Computed values

formula; space group; theory; result
NaMgBN2; I-4m2; HSE06; computed E_gap 3.1 eV
NiCuAl; Imm2; r2SCAN; volume per atom 12 A^3/atom